| Compound | Space group | System | Method | dNN(Sn–Si) at q = +3 [angstrom] | Δr(Sn) from the lattice site, q = +3 [angstrom] | dNN(Sn–Si) at q = +2 [angstrom] | Δr(Sn) from the lattice site, q = +2 [angstrom] | dNN(Sn–Si) at q = +1 [angstrom] | Δr(Sn) from the lattice site, q = +1 [angstrom] |
|---|---|---|---|---|---|---|---|---|---|
| 4H-silicon carbide | P6_3mc, No. 186 | Sn on the C site, at the 2b Wyckoff position with 4 Si nearest neighbours, average distance 1.88 Å | DD-RSH-CAM | 2.32 | 0.08 | 2.31 | 0.07 | 2.31 | 0.04 |